With DFT-r2SCAN, we obtain for Ni$_7$Ga (P$\bar{6}$m2, No. 187) a reflectance (450 nm) of 60 %, a reflectance (550 nm) of 68 %, a reflectance (633 nm) of 66 % and a reflectance (650 nm) of 66 %.
Calculations on NiAsTe (P2$_1$/c, No. 14) with DFT-r2SCAN yield a reflectance (450 nm) of 57 %, a reflectance (550 nm) of 56 %, a reflectance (633 nm) of 55 % and a reflectance (650 nm) of 55 %.
Calculations on Ta$_3$V$_2$Ru (P4/mmm, No. 123) with DFT-r2SCAN yield a reflectance (450 nm) of 51 %, a reflectance (550 nm) of 54 %, a reflectance (633 nm) of 57 % and a reflectance (650 nm) of 58 %.
With DFT-r2SCAN, we obtain for Mo$_4$ZnAlC$_2$ (P$\bar{6}$m2, No. 187) a reflectance (450 nm) of 44 %, a reflectance (550 nm) of 46 %, a reflectance (633 nm) of 55 % and a reflectance (650 nm) of 56 %.
Calculations on InHfTe$_2$ (P$\bar{3}$m1, No. 164) with r2SCAN+rVV10 yield a reflectance (450 nm) of 32 %, a reflectance (550 nm) of 29 %, a reflectance (633 nm) of 46 % and a reflectance (650 nm) of 48 %.
With DFT-r2SCAN, we obtain for Ca$_2$AgIn (P4/mmm, No. 123) a reflectance (450 nm) of 49 %, a reflectance (550 nm) of 42 %, a reflectance (633 nm) of 57 % and a reflectance (650 nm) of 58 %.
With DFT-r2SCAN, we obtain for Ca$_2$PdAlO$_6$ (P2$_1$/c, No. 14) a reflectance (450 nm) of 32 %, a reflectance (550 nm) of 26 %, a reflectance (633 nm) of 21 % and a reflectance (650 nm) of 20 %.
With DFT-r2SCAN, we obtain for Sr$_3$Al$_2$Ge$_2$ (Immm, No. 71) a reflectance (450 nm) of 46 %, a reflectance (550 nm) of 44 %, a reflectance (633 nm) of 42 % and a reflectance (650 nm) of 42 %.
Calculations on CaPdZnSn$_2$ (I$\bar{4}$m2, No. 119) with DFT-r2SCAN yield a reflectance (450 nm) of 55 %, a reflectance (550 nm) of 46 %, a reflectance (633 nm) of 42 % and a reflectance (650 nm) of 42 %.
With r2SCAN+rVV10, we obtain for Ba$_5$AuBi$_2$O (P4/mmm, No. 123) a reflectance (450 nm) of 30 %, a reflectance (550 nm) of 31 %, a reflectance (633 nm) of 31 % and a reflectance (650 nm) of 31 %.
Calculations on La$_4$RhPd$_3$ (Pmm2, No. 25) with DFT-r2SCAN yield a reflectance (450 nm) of 44 %, a reflectance (550 nm) of 50 %, a reflectance (633 nm) of 52 % and a reflectance (650 nm) of 53 %.
Calculations on YNiRh$_2$B (P4/mmm, No. 123) with DFT-r2SCAN yield a reflectance (450 nm) of 51 %, a reflectance (550 nm) of 60 %, a reflectance (633 nm) of 61 % and a reflectance (650 nm) of 60 %.
Calculations on Sr4Pd3Ga (Pmm2) with DFT-r2SCAN yield a reflectance (450 nm) of 42 %, a reflectance (550 nm) of 52 %, a reflectance (633 nm) of 54 % and a reflectance (650 nm) of 54 %.
With DFT-r2SCAN, we obtain for LaPt$_2$Ga (Pnma, No. 62) a reflectance (450 nm) of 49 %, a reflectance (550 nm) of 54 %, a reflectance (633 nm) of 57 % and a reflectance (650 nm) of 57 %.
With DFT-r2SCAN, we obtain for TaFeNiAl (F-43m) a reflectance (450 nm) of 50 %, a reflectance (550 nm) of 47 %, a reflectance (633 nm) of 53 % and a reflectance (650 nm) of 52 %.
Calculations on Y$_2$Pt$_4$AgGe$_3$ (P$\bar{4}$m2, No. 115) with DFT-r2SCAN yield a reflectance (450 nm) of 40 %, a reflectance (550 nm) of 39 %, a reflectance (633 nm) of 49 % and a reflectance (650 nm) of 53 %.